{"formula": "CoGaAl", "sg": "Pmmm", "xc": "r²SCAN", "E_form [eV per atom]": -0.28}
{"formula": "(010) Fe₃Co₇ surface", "sg": "C2/m, monoclinic", "xc": "r²SCAN", "fluorine adsorption energy calculated with the r²SCAN functional [eV]": -1.157}
{"formula": "Zn₂TeSe", "sg": "I4̄2d, tetragonal", "xc": "the study of doping limits (r2SCAN+rVV10, against HSE06's band edges)", "n-type doping limit below the conduction band minimum [eV]": 0.23, "VBM-referenced Fermi energy at the hole-doping limit [eV]": -0.47}
{"formula": "Cu₂HgSnSe₂S₂", "sg": "C2, monoclinic", "case": "zinc interstitial", "xc": "a hydrogen-like model (on r2SCAN's band mass)", "remark": "a hydrogen-like estimate", "donor depth below E_c [eV]": 0.00, "ionisation energy of the defect's deepest level with respect to the closer band edge [eV]": 0.02}
{"formula": "Li₇In₂", "sg": "P3̄m1, trigonal", "xc": "r²SCAN", "calculated density [g/cm3]": 2.79, "formation energy ΔE_cp relative to the most competing phases [meV/atom]": 8, "atomization energy per atom [eV per atom]": 2.02, "total DOS at the Fermi energy [per eV per atom]": 0.45}
{"formula": "(0001) PuNi₂Ga surface", "sg": "P6₃/mmc, hexagonal", "xc": "PET-MAD", "MLIP molecular adsorption energy of N₂ (MLIP-relaxed structures) [eV]": -1.97}
{"formula": "Mg₂Te₃O₈", "sg": "C2/c, monoclinic", "xc": "derived from HSE06, and from the study of self-trapping (r2SCAN, with the carrier's self-interaction removed), with any spin-orbit correction", "calculated E_g (incl. any SOC shift) − small electron polaron level depth [eV]": 1.71}
{"formula": "Sc₁₅In₁₆VS₄₈", "sg": "P1, triclinic", "xc": "HSE06+D3", "remark": "the magnetic order is undecided", "net magnetic moment μ [μ_B/atom]": 0.03}